Calculated properties

compound, case, method, remark, "reaction energy relative to isolated adsorbed species, without coadsorbate interactions [eV]"
reaction Ir(cod)(Cp)* + O* → Ir(cod)* + cyclo[CH(O)CHCHCHCH]* on Ir(211), "cod: 1,5-cyclooctadiene", rev-vdW-DF2, "this method puts whole depositions too far uphill; an adsorbate's ring lies on the surface, and has nearly left its metal", -1.01